[PET-OMat-S (machine-learned potential)] Sc4GaN5 [R-3m], neutral Sc vacancy (site 2 of 2), 40-atom cell, from the pure elements: defect formation energy = 8.7 eV
[DFT (PBEsol)] GeN₄Si₂ [I4̄2d, No. 122], neutral lithium interstitial, 28 atoms per supercell, pure elements as reference (remark: doubtful: it includes the strain energy of another functional's geometry): defect formation energy = 3.2 eV
[MACE-MPA-0+D3(BJ) (machine-learned potential)] Bi₂Sb₂Se₃Te₃ [P1̄, No. 2], neutral antisite tellurium on the bismuth sublattice, 30 atoms per supercell, pure elements as reference: defect formation energy = 1.2 eV
[PET-OMat-S (machine-learned potential)] cadmium zinc sulfide (Cd₂ZnS₃) [Cmc2₁, No. 36], neutral antisite cadmium on the zinc sublattice, 24 atoms per supercell, pure elements as reference: defect formation energy = 0.3 eV
[DFT (PBE)] HfZrO4 [Cmmm], neutral O vacancy (next to 2 Hf and 1 Zr), 24-atom cell, from the pure elements: defect formation energy = 6.8 eV
[DFT (PBEsol)] C11b Ge₂Mo, neutral vacant germanium site, supercell size: 27 atoms, chemical potential limit: Ge-rich (remark: doubtful: it includes the strain energy of another functional's geometry): defect formation energy = 2.3 eV
[DFT (r2SCAN)] HfMoN2 [P-6m2], neutral N vacancy (next to 3 Hf and 2 Mo), 32-atom cell, from the pure elements: defect formation energy = 2.1 eV
[DFT (PBEsol)] delta-MoN [P6₃mc, No. 186], neutral hydrogen interstitial, supercell size: 32 atoms, chemical potential limit: N-rich: defect formation energy = 1.9 eV
[DFT (LDA)] CNTi₂ [R3̄m, No. 166], neutral antisite nitrogen on the carbon sublattice, 32 atoms per supercell, pure elements as reference: defect formation energy = -2.6 eV
[DFT (PBE)] CSiTi₂ [Pmm2, No. 25], neutral vacant titanium site (12-fold site), (001) biaxial strain ε = +0.8% (indexed on the ordered crystal's axes), 32 atoms per cell, elemental reference states (remark: doubtful: it includes the strain energy of another functional's geometry): defect formation energy = 2.3 eV
[PBE+D3(BJ)] trigonal Te [P3221], neutral Cu interstitial, 27-atom cell, from the pure elements (remark: doubtful): defect formation energy = 0.9 eV
[rev-vdW-DF2] tantalum palladium selenide (Ta₂PdSe₆) [C2/m, No. 12], neutral antisite palladium on the tantalum sublattice, 27 atoms per supercell, pure elements as reference: defect formation energy = 3.1 eV